{"compound": "gaseous TiCl2(OMe)2⁻", "system": "doublet, anion of: dichlorodimethoxotitanium", "method": "ωB97X-D3(BJ)", "Hirshfeld atomic charge of Ti [e]": 0.38, "Hirshfeld charge q(Cl) per atom [e]": -0.39, "Hirshfeld charge summed over the atoms of a single methoxo ligand [e]": -0.31, "Hirshfeld spin density on Ti": 0.90, "spin population (Hirshfeld) of each chlorine atom": 0.04, "Hirshfeld spin population on each methoxy ligand": 0.01}
{"compound": "gaseous TiMeF3⁻", "system": "doublet, anion of: trifluoro(methyl)titanium", "method": "ωB97X-D3(BJ)", "Hirshfeld atomic charge of Ti [e]": 0.42, "total Hirshfeld charge of the methyl group [e]": -0.34, "lowest F Hirshfeld atomic charge [e]": -0.37, "most positive Hirshfeld charge on a single F atom [e]": -0.35, "Hirshfeld spin density on Ti": 0.91, "methyl Hirshfeld spin population": 0.02}
{"compound": "gaseous TiF4(OH2)⁺", "system": "doublet, in loosely held pieces, cation of: aquatetrafluorotitanium", "method": "ωB97X-D3(BJ)", "remark": "DFT may falsely share the charge between the ion's pieces", "Hirshfeld atomic charge of Ti [e]": 0.95, "lowest F Hirshfeld atomic charge [e]": -0.15, "most positive Hirshfeld charge on a single F atom [e]": -0.13, "Hirshfeld spin density on Ti": 0.00, "spin population (Hirshfeld) of each fluorine atom": 0.00}
{"compound": "gaseous TiF2(NH2)", "system": "name: amidodifluorotitanium", "method": "ωB97X-D3(BJ)", "Hirshfeld atomic charge of Ti [e]": 0.67, "Hirshfeld charge q(F) per atom [e]": -0.28, "Hirshfeld fragment charge of the amide (NH2) ligand [e]": -0.12, "Hirshfeld spin density on Ti": 0.99, "spin population (Hirshfeld) of each fluorine atom": 0.00, "Hirshfeld spin density on the amido ligand": 0.00}
{"compound": "gaseous TiCp(OMe)2", "system": "name: (cyclopentadienyl)dimethoxotitanium", "method": "ωB97X-D3(BJ)", "Hirshfeld atomic charge of Ti [e]": 0.45, "Cp ligand charge (Hirshfeld) [e]": -0.03, "Hirshfeld charge summed over the atoms of a single methoxo ligand [e]": -0.21, "Hirshfeld spin density on Ti": 0.93, "sum of Hirshfeld atomic spin populations over the Cp ligand": 0.07, "Hirshfeld spin population on each methoxy ligand": 0}
{"compound": "gaseous TiMe4⁺", "system": "doublet, rearranged, cation of: tetramethyltitanium", "method": "ωB97X-D3(BJ)", "Hirshfeld atomic charge of Ti [e]": 0.63, "Hirshfeld spin density on Ti": 0.97}
{"compound": "gaseous Ti(C5Me5)⁻", "system": "triplet, anion of: (pentamethylcyclopentadienyl)titanium", "method": "ωB97X-D3(BJ)", "remark": "a ground state's spin is unsure", "Hirshfeld atomic charge of Ti [e]": -0.46, "Hirshfeld charge on the pentamethylcyclopentadienyl ligand [e]": -0.54, "Hirshfeld spin density on Ti": 1.92, "Hirshfeld spin population on the pentamethylcyclopentadienyl ligand": 0.09}
{"compound": "gaseous TiCl2(NEtMe)", "system": "name: dichloro(ethylmethylamido)titanium", "method": "ωB97X-D3(BJ)", "Hirshfeld atomic charge of Ti [e]": 0.46, "Hirshfeld charge q(Cl) per atom [e]": -0.23, "Hirshfeld group charge of the methylethylamido (NMeEt) ligand [e]": -0.01, "Hirshfeld spin density on Ti": 1.00, "spin population (Hirshfeld) of each chlorine atom": 0.01, "NEtMe spin population (Hirshfeld)": -0.02}
{"compound": "gaseous TiCl2(OMe)2", "system": "name: dichlorodimethoxotitanium", "method": "ωB97X-D3(BJ)", "Hirshfeld atomic charge of Ti [e]": 0.55, "Hirshfeld charge q(Cl) per atom [e]": -0.20, "lowest charge on any coordinated methoxy group from Hirshfeld population analysis [e]": -0.08, "highest Hirshfeld charge on a methoxy ligand [e]": -0.07}
{"compound": "gaseous TiCl3(acac)⁻", "system": "doublet, anion of: (acetylacetonato)trichlorotitanium", "method": "ωB97X-D3(BJ)", "Hirshfeld atomic charge of Ti [e]": 0.32, "lowest Cl Hirshfeld atomic charge [e]": -0.39, "most positive Hirshfeld charge on a single Cl atom [e]": -0.33, "Hirshfeld partial charge on the acetylacetonate (acac) group [e]": -0.25, "Hirshfeld spin density on Ti": 0.90, "lowest integrated spin density on a single Cl atom (Hirshfeld partitioning)": 0.00}
{"compound": "gaseous Ti(NMe2)3", "system": "name: tris(dimethylamido)titanium", "method": "ωB97X-D3(BJ)", "Hirshfeld atomic charge of Ti [e]": 0.45, "net Hirshfeld charge of each dimethylamido group [e]": -0.15, "Hirshfeld spin density on Ti": 0.98, "ρ_spin(Hirshfeld) per NMe₂ ligand": 0.01}
{"compound": "gaseous Ti(OiPr)3", "system": "name: triisopropoxotitanium", "method": "ωB97X-D3(BJ)", "Hirshfeld atomic charge of Ti [e]": 0.55, "Hirshfeld charge on each isopropoxo ligand [e]": -0.18, "Hirshfeld spin density on Ti": 0.98, "Hirshfeld spin population on each isopropoxo ligand": 0.01}
{"compound": "gaseous Ti(OEt)2⁻", "system": "doublet, anion of: diethoxotitanium", "method": "ωB97X-D3(BJ)", "Hirshfeld atomic charge of Ti [e]": -0.18, "Hirshfeld charge on each ethoxo ligand [e]": -0.41, "Hirshfeld spin density on Ti": 1.03, "Hirshfeld spin population on each ethoxo ligand": -0.01}
{"compound": "gaseous Ti(NMe2)2(OH)⁻", "system": "singlet, anion of: bis(dimethylamido)(hydroxo)titanium", "method": "ωB97X-D3(BJ)", "remark": "a ground state's spin is unsure", "Hirshfeld atomic charge of Ti [e]": 0.13, "net Hirshfeld charge of each dimethylamido group [e]": -0.38, "sum of Hirshfeld atomic charges over the OH ligand [e]": -0.35}
{"compound": "gaseous TiF2(OH)2", "system": "name: difluorodihydroxotitanium", "method": "ωB97X-D3(BJ)", "Hirshfeld atomic charge of Ti [e]": 0.76, "Hirshfeld charge q(F) per atom [e]": -0.24, "charge on each hydroxyl ligand (Hirshfeld) [e]": -0.14}
{"compound": "gaseous TiCp(NH2)2⁺", "system": "singlet, cation of: diamido(cyclopentadienyl)titanium", "method": "ωB97X-D3(BJ)", "Hirshfeld atomic charge of Ti [e]": 0.67, "Cp ligand charge (Hirshfeld) [e]": 0.34, "Hirshfeld partial charge of each amido group [e]": 0.00}